When GaPd₂Ba₆ (space group Fmmm, orthorhombic) is calculated with r2SCAN+rVV10, the exfoliation energy is 44.4 meV/Å², the exfoliation energy is 233 meV/atom, the layer states at Fermi level is 0.60 per eV per atom, the layer work function is 2.89 eV and the layer net moment is 2.03 μB per formula unit. We ran r2SCAN+U on NiMgO₂ (210) (space group P4/mmm, tetragonal) (NiO-terminated, with MgO beneath, from the bulk band edges) and found that its electron affinity is 2.07 eV. We ran DFT-r2SCAN on In₂Cu₄TiSc (101) (space group P4/mmm, tetragonal) (ScTi-terminated, with Cu beneath) and found that its work function is 2.96 eV. When Mg(Al) in Al₂CaO₄ (space group P2₁/m, monoclinic) (site 2e at 0.35 0.25 0.87) is calculated with DFT-HSE06 (remark: further charges may be stable), the transition level above valence band (0/-1) is 0.68 eV and the transition level below conduction band (0/-1) is 6.20 eV. When Zr(Dy) in CuDy₃GeSe₇ (space group P6₃, hexagonal) is calculated with DD-RSH-CAM (remark: 4f levels left out), the transition level above valence band (+1/0) is 1.70 eV and the transition level below conduction band (+1/0) is 0.58 eV. When As(Se) in K₄GeSe₄ (space group P-43n, cubic) (site 24i at 0.1 0.35 0.61) is calculated with r2SCAN+rVV10 with HSE06 band edges, the transition level above valence band (+2/+1) is 0.04 eV, the transition level below conduction band (+2/+1) is 3.19 eV, the transition level above valence band (+1/0) is 0.94 eV, the transition level below conduction band (+1/0) is 2.30 eV, the transition level above valence band (0/-1) is 1.96 eV and the transition level below conduction band (0/-1) is 1.28 eV. We ran r2SCAN with HSE06 band edges on Sn(In) in GaInO₃ (space group R-3, rhombohedral) (in the growth that favours it most) and found that its formation energy with Fermi level in mid gap is -1.39 eV. We ran r2SCAN+rVV10 on AgAu2GeS4 (space group I222) and found that its theoretical band gap with spin-orbit coupling is 0.00 eV.